tetragonal MgCdTe$_{2}$ [#115], +3% biaxial strain in the (001) plane
functional: DFT (PBEsol)
lowest optical-branch frequency at the BZ center (negative for an imaginary mode): 42.56 1/cm
directionally averaged lattice thermal conductivity κ$_{L}$ at 300 K: 5.376 W/m·K
in-plane (⊥ c) lattice thermal conductivity at 300 K: 5.676 W/m·K
lattice thermal conductivity in the c direction at 300 K: 4.777 W/m·K
mean κ$_{lat}$ of the monoisotopic crystal at T = 300 K: 5.485 W/m·K

CuGaSeTe [I212121], +0.8% biaxial strain in the (100) plane
functional: DFT (PBEsol)
remark: without LO-TO splitting
highest optical phonon frequency at Γ: 219 1/cm